## ZnEt2 adsorbed on AlN(0001), with NH2 on three in four of the top Al atoms and NH3 on the rest, non-dissociative adsorption, θ = 1.00 nm⁻²
r2SCAN+rVV10 results
remark: the slab has an unscreened polarization field
deformation energy of the surface: 0.03 eV
molecular deformation energy on adsorption: 0.05 eV
interaction energy (E_int) of the distorted fragments, adsorbate and surface: -0.66 eV
nonlocal dispersion component of E_ads: -0.36 eV

## gaseous CrI3, name: chromium triiodide
ωB97X-D3(BJ) results
q_Hirshfeld(Cr): 0.34 e
Hirshfeld (stockholder) charge of each I atom: -0.11 e
Cr Hirshfeld spin population: 3.24
Hirshfeld atomic spin population of each I: -0.08

## wurtzite beryllia [P6₃mc], C at the Be position, charge state -4, off-site C (interstitial–vacancy-like), free-carrier scattering neglected, defect concentration 1×10²⁰ cm⁻³, directionally averaged
r2SCAN + T-matrix and Boltzmann transport results
remark: this method missed its lab check on dopants that give free carriers; the defect's scattering is probably a little low
decrease in the lattice contribution to the thermal conductivity at 300 K: 74 %
thermal resistivity increment ΔW (300 K): 8.0 m K/kW

## the gas-phase dissociative ionization e⁻ + SnH2(NMe2) → SnH(NMe2) + H⁺ + 2 e⁻
CCSD(T)//ωB97X-D3(BJ) results
remark: not checked against measurements
E_th (thermochemical, 0 K): 15.02 eV

## InGaZnO₄ (amorphous, low density, 4.75 g/cm³), O atom (bonded to 2 Ga and 1 Zn; 2.89 Å from the defect) at an O vacancy holding two H (charge 0; as two H on metals; the missing O was bonded to 1 In, 1 Ga and 1 Zn; nearest metals Ga at 2.0 Å, Zn at 2.2 Å, In at 2.2 Å, Ga at 3.0 Å and Zn at 3.7 Å)
HSE06 on r2SCAN geometries results
remark: such values missed their lab check; a learned potential made the glass
¹⁷O quadrupolar coupling constant C_Q: 4.92 MHz

## bare W(110) surface, surface W atom (bonded to 10 W, and to O of the adsorbate; 0.1 Å above the adsorbate-free surface's top heavy atom) beside intact adsorbed MeOH, surface concentration Γ = 0.88 nm⁻²
r2SCAN+rVV10 results
length of the shortest tungsten–tungsten bond: 2.75 angstrom
d_max(W–W): 3.19 angstrom
W(surface)-O(adsorbate) bond distance: 2.22 angstrom

## methylated amorphous SiO2 (a model of SiOCH), with 2.8 Si-CH3 and 1.4 OH per nm², reaction triazole → C2H2N3* + H* (by N-H scission, opening one of the surface's Si-O bonds; triazole = 1,2,4-triazole), 1.45 nm² cell, gas at 10 Pa
transition-state theory on rev-vdW-DF2//r2SCAN+rVV10 results
remark: this method missed its lab check on sticking probabilities; one patch of a glass that a learned potential made; the product can fall back, so it assumes a further step that takes 1 s; the slab may have a lower form; with estimated vibrations
lg(r_net / s⁻¹) per site, competing pathways excluded, T = 150 °C: -19.9
lg(r_net / s⁻¹) per site, competing pathways excluded, T = 250 °C: -18.8
lg(r_net / s⁻¹) per site, competing pathways excluded, T = 350 °C: -18.1
lg(r_net / s⁻¹) per site, competing pathways excluded, T = 450 °C: -17.5

## H-covered Si(111) with one adatom bound to each topmost Si, etch step (*Si)SiH2(OH) + H(g) → *Si• + SiH3(OH)(g) (H• breaking the last Si-Si back bond), periodic slab with a lateral area of 1.15 nm²
r2SCAN+rVV10 results
remark: not checked against measurements; a state may be no true minimum
ΔE (separated reactants → adsorbed products): -1.18 eV
desorption energy E_des of the volatile product: 0.23 eV

## Hf2Si [I4/mcm]
r2SCAN with spin–orbit coupling + Boltzmann transport results
remark: the same calculation in r2SCAN missed its lab check
electron-phonon resistivity at 673 K along [100]: 77.6 μΩ·cm
ρ_c(673 K), phonon-limited: 30.9 μΩ·cm
directionally averaged electron-phonon resistivity at 673 K: 51.6 μΩ·cm

## amorphous Si3N4 with 4.3 NH2 and 4.3 NH per nm², reaction [C11H19O2]* + Ru(EtCp)2 → EtCp* + [C11H19O2]Ru(EtCp) (Ru(EtCp)2 = bis(ethylcyclopentadienyl)ruthenium) at a full inhibitor layer of 2,2,6,6-tetramethyl-3,5-heptanedione (enol) (bound by Hthd + NH2* → C11H19O2* + NH3; 1.7 per nm²), 1.16 nm² cell, gas at 10 Pa
transition-state theory on HSE06-D3(BJ)//r2SCAN+rVV10 results
remark: not checked against measurements; from a constrained structure, not a true saddle; its edge-sharing tetrahedra may be unusually reactive; one patch of a glass that a learned potential made; the slab has a lower form; with estimated vibrations
log10 k_fwd (k_fwd in s⁻¹, adsorbed reactant) at 250 °C: -91.9

## one Al atom on free-standing monolayer 1H-MoS2 with O in place of both S atoms of one column, where it lands
r2SCAN+rVV10 results
net Bader charge of Al: 1.04 e
shortest Al–O interatomic distance: 1.84 angstrom

## non-crystalline Al₂O₃ with 7.2 surface OH groups per square nanometer, reaction O-[C3H9Si]* + MoO2Cl2 → O-MoOCl2(O[C3H9Si])* at a full inhibitor layer of (diethylamino)trimethylsilane (bound by SiMe3(NEt2) + H* → SiC3H9* + C4H11N; 2.7 per nm²), lateral cell area: 1.11 nm²
ωB97M-V//r2SCAN+rVV10 results
remark: not checked against measurements; one patch of a glass that a learned potential made; the slab has a lower form
TS energy relative to separated reactants: 0.82 eV
activation barrier relative to the adsorbed state: 1.44 eV
reaction energy before product desorption, relative to the separated reactants: -0.48 eV